{"compound": "NaSn2As2", "space_group": "No. 166", "system": "+1% biaxial (0001) strain at constant perpendicular cell length", "method": "r²SCAN+D3(BJ)", "density of states N(E) averaged over approximately EF ± 0.2 eV [states/eV per atom]": 0.306}
{"compound": "Co2NF", "space_group": "P-4m2", "system": "at 5 GPa", "method": "SCAN", "density of states N(E) averaged over approximately EF ± 0.2 eV [states/eV per atom]": 0.370, "Fermi velocity averaged over the Fermi surface [10⁵ m/s]": 2.481}
{"compound": "Nb3CN2", "space_group": "No. 155", "method": "LDA (VWN)", "density of states N(E) averaged over approximately EF ± 0.2 eV [states/eV per atom]": 0.424}
{"compound": "NbSSe", "space_group": "No. 187", "method": "GFN1-xTB (tight binding)", "density of states N(E) averaged over approximately EF ± 0.2 eV [states/eV per atom]": 1.506}